First-principles data

monoclinic ZnWO4
functional: vdW-DF2
theoretical direct band gap: 2.75 eV